Calculated properties

[MACE-MPA-0 (machine-learned potential)] Sn4BiAsP in No. 11 (remark: doubtful: it relaxed to a cell whose proportions differ from the given one's by over 8%): bulk modulus B_0 = 42 GPa
[GGA-PBEsol] Po3Se in No. 229: bulk modulus B_0 = 57 GPa